DFT results

According to r²SCAN+rVV10, Cs adatom on free-standing single-layer hexagonal BN with an SW defect (at the transition state for passing through) (remark: the atom heals the defect) has a deformation energy of the sheet of 7.03 eV.

According to r²SCAN+rVV10, one Mo atom on a free-standing octahedral (1T) SnS2 monolayer missing one S atom from its upper face (at the transition state for passing through) has a deformation energy of the sheet of 1.84 eV.